Calculated properties

compound, case, functional, remark, thermodynamic charge-state transition energy (+3/+1) measured from the valence band top of 4H-SiC [eV], thermodynamic charge-state transition energy (+1/-1) measured from the valence band top of 4H-SiC [eV]
O on C's site with added H near the interface of nitrided SiO2 on the polar faces of 4H-SiC, "Si-face 4H-SiC(0001)/nitrided SiO2 interface 1, 0.9 Å on the 4H-SiC side", TASK, one site in one model; the same calculation in HSE06 missed its lab check, 0.34, 2.35